Task: estimate the LDA result for a neutral Pd monovacancy (V_Pd) in Ti4Fe3Pd [No. 123] (relative to the pure elements, supercell of 32 atoms) (remark: doubtful: it includes the strain energy of another functional's geometry).
Answer: defect formation enthalpy ΔHf 2.27 eV

Task: estimate the PBEsol result for Hf4Zn5GaAl6 [No. 69] (middle dopant pair) (remark: doubtful: the average over energy may be far from the value at the Fermi level itself, and can even change the other way).
Answer: electronic density of states near the Fermi level (within about 0.4 eV) 0.274 states/eV per atom

Q: What does r2SCAN give for Lu substituting for Y (next to 12 Si) in Y2RhSi3 [P63/mmc] (1 in 8)?
A: The electronic density of states near the Fermi level (within about 0.4 eV) is 0.289 states/eV per atom.

Task: estimate the r2SCAN result for ordered ZrSe1.5Te0.5 [No. 12] (remark: doubtful: it includes the strain energy of another functional's geometry).
Answer: E_form -1.44 eV per atom